DFT results

[RPBE//rev-vdW-DF2] reaction Ti(CH3CH(CH3)O)(NH3)* → Ti(CH3CH(CH3)OH)(NH2)* on N/Ti-terminated TiN(100) (remark: this method puts whole depositions too far uphill): reaction energy (each species adsorbed separately) = 0.72 eV
[optB88-vdW//rev-vdW-DF2] bond-breaking step that turns adsorbed AlClF2 into adsorbed AlClF plus fluorine adatom on Al/Ru-terminated RuAl(110) (remark: this method puts whole depositions too far uphill): reaction energy (each species adsorbed separately) = 0.58 eV
[r2SCAN+rVV10//rev-vdW-DF2] surface reaction SiHCH3_ads → CH3_ads + SiH_ads on Mo5Si3(110), Si termination (remark: not checked against measurements): reaction energy (each species adsorbed separately) = 0.27 eV
[RPBE//rev-vdW-DF2] H2O* + F* → HF* + OH* step on the (001) facet of the η2 phase of CuAl with Al/Cu termination, Miller indices referred to axes b < c < a (remark: not checked against measurements): reaction energy (each species adsorbed separately) = 0.91 eV